Calculated properties

r2SCAN with HSE06 band edges gives interstitial Li in HfO2 (P42/nmc) (with the pure elements as reservoirs) (remark: a lower state may be missing; not checked against measurements) a formation energy with Fermi level in mid gap of -0.51 eV and a most stable charge with Fermi level in mid gap of 1 e.
HSE06 gives Ti at Hf's lattice site in an m-HfO₂(010) stack between TiN(001) electrodes, excess O 7.5 nm⁻² (2.9 Å from the electrode's outer plane at interface 1, at a site bonded to 7 O, 9.4×10¹³ per cm²) (remark: one site in one model; only its sign was checked against measurements) a shift of the electron barrier (positive if the effective work function rises) of 0.10 eV.
scalar-relativistic Hartree-Fock predicts that the isolated neutral Tc–Bi diatomic system (lowest-lying state found, central collision (b = 0), energy in the centre-of-mass frame) (remark: not checked against measurements) has a distance of closest approach (at 300 eV) of 1.011 Å, a distance of closest approach (at 1000 eV) of 0.753 Å and a distance of closest approach (at 3000 eV) of 0.551 Å.
PBE0-D3(BJ)//ωB97X-D3(BJ) predicts that gaseous TiO (name: titanium monoxide) (remark: not checked against measurements) has a vertical ionization energy of 7.01 eV, a vertical electron affinity of 1.02 eV, an adiabatic electron affinity of 1.04 eV and an anion vertical detachment energy of 1.06 eV.